First-principles data

Compound  Case  Functional  Remark  Result
N_Si–H complex near the SiO2/Si(001) interface (model 2)  distance from interface 1 into the amorphous SiO2: 0.8 Å  HSE  one site in one model; a metastable level; includes a wider rearrangement of the stack; its rebonding leaves an atom further out short of a bond; its depth differs with its charge; this method missed its lab check  defect level (+2/+1) above EV of silicon 0.08 eV
O vacancy near the interfaces of HfO2 over SiO2 on Si(001)  located 0.9 Å into the amorphous HfO2 film from interface 3, the second SiO2/HfO2 interface, bonded to 2 Hf atoms and 1 Si atoms  HSE  one site in one model; includes a wider rearrangement of the stack; its rebonding leaves an atom further out short of a bond; not converged with the cell's size; a lower structure may be missing; this method missed its lab check  defect level (+2/0) above EV of silicon 0.79 eV; CTL (+2/0) depth below the Si CBM 0.34 eV; +2/0 trap level above the valence band edge of amorphous HfO2 4.01 eV; Ec − E(+2/0), amorphous HfO2 1.55 eV; +2/0 trap level above the valence band edge of amorphous SiO2 4.64 eV; Ec − E(+2/0), amorphous SiO2 2.83 eV